Zr3Pt (Pm-3n, no. 223)
functional: SevenNet-0 (machine-learned potential)
shear modulus (Hill average): 10.92 GPa
Young's modulus (Hill average): 31.81 GPa
elastic constant C11: 136.9 GPa
elastic constant C12: 114.9 GPa
elastic constant C44: 10.85 GPa
Poisson's ratio (Hill average): 0.457

ordered In0.5Ga0.5Sb0.25As0.75 (Cm, no. 8)
functional: PET-OMat-S (machine-learned potential)
shear modulus (Hill average): 28.19 GPa
Young's modulus (Hill average): 71.08 GPa
highest zone-centre vibration of the computed cell: 235.9 cm⁻¹
Poisson's ratio (Hill average): 0.261
Vickers hardness (empirical estimate): 4.256 GPa
longitudinal speed of sound in a polycrystal: 4.063 km/s

WCu2Al (P4/mmm)
functional: PET-OMAD-S (machine-learned potential)
remark: doubtful: it relaxed to a cell whose proportions differ from the given one's by over 8%
shear modulus (Hill average): 65.93 GPa
Young's modulus (Hill average): 174.5 GPa
elastic constant C11: 269.9 GPa
elastic constant C12: 107.4 GPa
elastic constant C13: 145.5 GPa
elastic constant C33: 171.1 GPa

CsBeBr3 (C2/m)
functional: DFT (PBEsol)
shear modulus (Hill average): 4.42 GPa
Young's modulus (Hill average): 11.48 GPa
highest zone-centre vibration of the computed cell: 535.8 cm⁻¹
Poisson's ratio (Hill average): 0.300
longitudinal speed of sound in a polycrystal: 1.988 km/s
transverse speed of sound in a polycrystal: 1.063 km/s

WPt2Cu (Pmmm, no. 47)
functional: PET-MAD-S 1.6 (machine-learned potential)
shear modulus (Hill average): 100.4 GPa
Young's modulus (Hill average): 262.3 GPa
Poisson's ratio (Hill average): 0.306
longitudinal speed of sound in a polycrystal: 4.442 km/s
transverse speed of sound in a polycrystal: 2.347 km/s
elastic Debye temperature: 320.2 K

V3Te4 (P63/m, no. 176)
functional: PET-MAD-S 1.6 (machine-learned potential)
shear modulus (Hill average): 30.76 GPa
Young's modulus (Hill average): 76.92 GPa
elastic constant C11: 73.88 GPa
elastic constant C12: 31.35 GPa
elastic constant C13: 38.75 GPa
elastic constant C33: 106.4 GPa

Cd7S3Te4 (Imm2, no. 44)
functional: MACE-MPA-0 (machine-learned potential)
shear modulus (Hill average): 13.58 GPa
Young's modulus (Hill average): 36.47 GPa
Poisson's ratio (Hill average): 0.343
longitudinal speed of sound in a polycrystal: 3.310 km/s
transverse speed of sound in a polycrystal: 1.619 km/s
elastic Debye temperature: 170.7 K

ZrNbZn (I4mm, no. 107)
functional: PET-MAD-S 1.6 (machine-learned potential)
shear modulus (Hill average): 32.95 GPa
Young's modulus (Hill average): 89.50 GPa
elastic constant C11: 154.4 GPa
elastic constant C12: 69.59 GPa
elastic constant C13: 88.77 GPa
elastic constant C33: 142.9 GPa

LiTiNO (Pmmn, no. 59)
functional: MACE-MPA-0+D3(BJ) (machine-learned potential)
shear modulus (Hill average): 106.1 GPa
Young's modulus (Hill average): 256.7 GPa
Poisson's ratio (Hill average): 0.210
longitudinal speed of sound in a polycrystal: 8.648 km/s
transverse speed of sound in a polycrystal: 5.237 km/s
elastic Debye temperature: 825.3 K

Mg4Cd2TeSe5 (P1)
functional: PET-OMAD-S (machine-learned potential)
shear modulus (Hill average): 12.76 GPa
Young's modulus (Hill average): 35.02 GPa
highest zone-centre vibration of the computed cell: 283.1 cm⁻¹
energy of mixing from Mg2CdTe3 and Mg2CdSe3 in the Cmc21 structure: 7.387 meV/atom
Poisson's ratio (Hill average): 0.372
longitudinal speed of sound in a polycrystal: 3.867 km/s

CsNbO3 (P4mm, no. 99)
functional: MACE-MPA-0 (machine-learned potential)
shear modulus (Hill average): 19.67 GPa
Young's modulus (Hill average): 52.93 GPa
elastic constant C11: 96.83 GPa
elastic constant C12: 86.39 GPa
elastic constant C13: 35.91 GPa
elastic constant C33: 57.08 GPa

ordered CuIn0.5Ga0.5SeS (Fmm2, no. 42)
functional: DFT (PBEsol)
shear modulus (Hill average): 28.34 GPa
Young's modulus (Hill average): 75.40 GPa
highest zone-centre vibration of the computed cell: 324.2 cm⁻¹
energy of mixing from Cu2InGaS4 and Cu2InGaSe4 in the I-42m structure: 6.848 meV/atom
Poisson's ratio (Hill average): 0.330
longitudinal speed of sound in a polycrystal: 4.608 km/s